HfNb3Ru2N6 (P3m1, #156) was studied in hybrid DFT (HSE06), where its calculated E_gap equals 0.00 eV. HfAsP (P4/nmm) was studied in PET-OMat-S (machine-learned potential), where its C44 equals 30.24 GPa, its ν_VRH equals 0.309, its polycrystalline longitudinal sound velocity equals 4.370 km s⁻¹, its vt (polycrystal) equals 2.296 km s⁻¹ and its Debye characteristic temperature from elastic data equals 294.3 K.